| crystal | space group | functional | magnetic moment per atom [μ_B/atom] |
|---|---|---|---|
| rhombohedral Al2CaSi2As2 | R-3m | r²SCAN | 0.00 |